Simulation summary

Ti3InN5 (space group P2/m, monoclinic) | r²SCAN | calculated density: 4.22 g/cm³ | formation energy ΔE_cp relative to the most competing phases: 81 meV atom⁻¹ | cohesive energy E_c: 5.76 eV atom⁻¹ | total density of states (TDOS) at E_F: 0.29 per eV per atom
MoGaCuO5 (space group P-1, triclinic) | r²SCAN | calculated density: 5.50 g/cm³ | formation energy ΔE_cp relative to the most competing phases: 43 meV atom⁻¹ | cohesive energy E_c: 5.07 eV atom⁻¹
LaSi3As5 (space group P2_1, monoclinic) | r²SCAN+rVV10 | calculated density: 4.78 g/cm³ | formation energy ΔE_cp relative to the most competing phases: 51 meV atom⁻¹ | cohesive energy E_c: 4.22 eV atom⁻¹ | total density of states (TDOS) at E_F: 0.02 per eV per atom
Al5PdFe3Li (space group R3m, rhombohedral) | PBEsol | calculated density: 5.57 g/cm³ | total density of states (TDOS) at E_F: 0.76 per eV per atom